At the DFT-LDA level, tetragonal Ti5ZnSn2 (No. 139) (at the lattice parameters of Ti5ZnGa2) shows an electronic density of states near the Fermi level (within about 0.2 eV) of 0.917 states/eV per atom.

According to r2SCAN meta-GGA, tetragonal LuFeC2 (No. 129) has an electronic density of states near the Fermi level (within about 0.2 eV) of 0.416 states/eV per atom, a spin polarisation in the vicinity of the Fermi level of -24.45 %, a G_VRH of 99.45 GPa, a Young's modulus E in the Hill approximation of 244.3 GPa, a C11 of 279.8 GPa and a C12 of 153.7 GPa.